Simulation summary

Compound & Space group & Case & Theory & Result \\
\hline
antiperovskite Cu3ZnN & - & - & HSE03 & density of states within about 0.2 eV of the Fermi level 0.314 states/eV per atom \\
RbScO2 & P63/mmc & +1% uniaxial strain parallel to [1-100] & PET-OMAD-S (machine-learned potential) & energy relative to the unstrained cell 0.844 meV/atom; uniaxial stress, positive in tension 1.866 GPa \\